Compound & Symmetry & Functional & E$_{form}$ [eV atom⁻¹] \\
\hline
ZrRb$_2$ClBr$_5$ & #107 & PET-MAD-S 1.6 (machine-learned potential) & -2.04 \\